r²SCAN predicts that Al₅SnAs₃Te (Cm, No. 8) has a formation energy of -0.39 eV per atom. HSE predicts that AuVO₄ (C2/c, No. 15) has a formation energy of -1.36 eV per atom.